DFT results

[r2SCAN+SOC] monoclinic Ge2Pt2STe [P21, No. 4]: electron effective mass = 0.38 m₀
[HSE06] cubic AuBaBiSr [F-43m, No. 216]: electron effective mass = 0.14 m₀
[SOGGA] triclinic CdMgSe3Zn [P1, No. 1]: electron effective mass = 0.12 m₀
[HSE06] triclinic Ba2HfO10Si2Zr [P-1, No. 2]: electron effective mass = 1.02 m₀
[PBEsol] MgHfSiO5 [Cc]: electron effective mass = 0.52 m₀
[r2SCAN] K2HgSiS4 [I-42m]: electron effective mass = 0.27 m₀
[r2SCAN+rVV10] monoclinic Ca2Cd3O6Sr [C2/m, No. 12]: electron effective mass = 0.30 m₀
[r2SCAN] orthorhombic As2Se5 [Fdd2, No. 43] (remark: doubtful): electron effective mass = 1.17 m₀
[TASK] Rb2Na2SeTe [P4mm]: electron effective mass = 0.32 m₀
[HSE06+D3(BJ)] orthorhombic Cl4La4SeTe3 [Fmm2, No. 42] (remark: doubtful): electron effective mass = 0.64 m₀
[LDA] monoclinic K2ScTe4Y [P2/m, No. 10] (remark: doubtful): electron effective mass = 0.51 m₀
[PBEsol] trigonal CaO6PtW [P312, No. 149] (remark: doubtful): electron effective mass = 3.50 m₀
[HSE06] orthorhombic I2LiTl [Cmcm, No. 63]: electron effective mass = 0.42 m₀
[HSE06] SrAg2Se2 [P-3m1]: electron effective mass = 0.14 m₀
[TASK] trigonal CaO6PbS [P312, No. 149]: electron effective mass = 0.62 m₀
[PBEsol] monoclinic Li5Na3S4 [Pm, No. 6]: electron effective mass = 0.35 m₀
[r2SCAN] K2GaBiO4 [P2/m]: electron effective mass = 0.62 m₀
[r2SCAN] rhombohedral Cs4SeTe [R-3m, No. 166]: electron effective mass = 0.34 m₀
[BEEF-vdW] triclinic AlGaIn2S4 [P1, No. 1]: electron effective mass = 0.50 m₀
[AM05] Cs6AgAu3I2 [I4mm]: electron effective mass = 0.34 m₀
[mBEEF] monoclinic GeHf2Mg2O8 [C2, No. 5]: electron effective mass = 0.84 m₀
[PBEsol] monoclinic N6PSbZn4 [Cm, No. 8]: electron effective mass = 0.20 m₀
[r2SCAN] SrS3 [Pc] (remark: doubtful): electron effective mass = 0.89 m₀
[HSE06] Cu6TaVTe8 [P-4m2]: electron effective mass = 1.63 m₀